DFT results

[PBEsol] NbNi2Al3 [P4/mmm]: energy of formation = -0.57 eV/atom
[vdW-DF2] perovskite InCrO3 (remark: not the ground state; doubtful: it includes the strain energy of another functional's geometry): energy of formation = -1.92 eV/atom
[r²SCAN+D3(BJ)] GaAlBAs3 [Imm2]: energy of formation = -0.21 eV/atom
[r²SCAN] Mg8RhAu3 [C2/m]: energy of formation = -0.44 eV/atom
[LDA] TiMoSe4 [Cm], freestanding sheet, layer number N = 1: energy of formation = -0.75 eV/atom
[r²SCAN] RaSr2Cd6As6 [P-31m]: energy of formation = -0.76 eV/atom
[MS-B86bl] Ti2Ru6C [Fm-3m]: energy of formation = -0.29 eV/atom
[LDA] Cs3BAs2 [C2/c] (remark: doubtful: it includes the strain energy of another functional's geometry): energy of formation = -0.35 eV/atom